AlCsSiO4 in P6_3 | DFT-PBE | formation energy: -2.78 eV per atom
TaCrSe4 in Cmmm | DFT-PBE | formation energy: -0.50 eV per atom